DFT results

Y2NiGa10 (space group I4/mmm) | DFT-r2SCAN | V_zz(Y) 2.88 ×10²¹ V/m² | EFG asymmetry (Y) 0.00
AgFeGe2O6 (space group C2/c) | r2SCAN+U | Bader volume averaged over Ag sites 18.0 Å³ | Bader volume averaged over Fe sites 7.7 Å³ | Bader volume averaged over Ge sites 7.5 Å³ | Bader volume averaged over O sites 13.4 Å³